First-principles data

With r2SCAN, we obtain for Hf2Co5B4 (space group Fmmm) a states at the Fermi level of 0.45 per eV per atom.
With r2SCAN, we obtain for hexagonal Zr₃RhIr₂Ga₃ (space group P6̄2m, #189) a states at the Fermi level of 0.48 per eV per atom.
Calculations on YSc2Ga (space group Cmcm) with r2SCAN yield a states at the Fermi level of 0.75 per eV per atom.
With r2SCAN, we obtain for monoclinic Mo₆Fe₃RhN₂ (space group P2₁, #4) a states at the Fermi level of 0.66 per eV per atom.
With r2SCAN, we obtain for tetragonal Ir₂AgB₂ (space group I4/mmm, #139) a states at the Fermi level of 0.25 per eV per atom.
With r2SCAN, we obtain for Au6SiBi2 (space group Fm-3m) a states at the Fermi level of 0.37 per eV per atom.
Calculations on IrAu2Zn8 (space group Immm) with r2SCAN yield a states at the Fermi level of 0.26 per eV per atom.
With r2SCAN+U, we obtain for monoclinic lanthanum manganite (space group C2/c, #15) a states at the Fermi level of 0.052 per eV per atom.